the reaction CHNH2* → NH2* + CH* on N/Ti-terminated TiN(100) / harmonic transition-state theory on rev-vdW-DF2 (remark: this method missed its lab check on barriers) / lg(k_fwd/s⁻¹) at 200 °C: 4.3 / lg(k_fwd/s⁻¹) at 300 °C: 6.0 / lg(k_fwd/s⁻¹) at 400 °C: 7.2 / log10(k_rev/s⁻¹) at 300 °C, per site at unit coverages: 5.9
the reaction SiH3Cl* → SiH3* + Cl* on Si-terminated NiSi2(111) / harmonic transition-state theory on rev-vdW-DF2 (remark: this method missed its lab check on barriers) / lg(k_fwd/s⁻¹) at 200 °C: 5.9 / lg(k_fwd/s⁻¹) at 300 °C: 6.9 / lg(k_fwd/s⁻¹) at 400 °C: 7.5 / log10(k_rev/s⁻¹) at 300 °C, per site at unit coverages: -0.7 / common logarithm of the reaction probability per molecule striking the surface from the gas at 300 °C: -5.8
reaction cyclo[C(CH(CH3)2)CHCH2C(CH3)CHCH]* → cymene* + H* on Ru(10-15), cymene: p-cymene / harmonic transition-state theory on rev-vdW-DF2 (remark: this method missed its lab check on barriers) / lg(k_fwd/s⁻¹) at 200 °C: 8.7 / lg(k_fwd/s⁻¹) at 300 °C: 9.4 / lg(k_fwd/s⁻¹) at 400 °C: 10.0 / log10(k_rev/s⁻¹) at 300 °C, per site at unit coverages: 3.9
the reaction Al(N(CH3)2)2* + ScCl3* → Al(N(CH3)2)2Cl* + ScCl2* on Al/Sc-terminated Al3Sc(111) / harmonic transition-state theory on rev-vdW-DF2 (remark: this method missed its lab check on barriers) / log10(kf/s⁻¹) at 200 °C, per site at unit coverages: 1.9 / log10(kf/s⁻¹) at 300 °C, per site at unit coverages: 3.7 / log10(kf/s⁻¹) at 400 °C, per site at unit coverages: 4.9 / log10(k_rev/s⁻¹) at 300 °C, per site at unit coverages: 10.6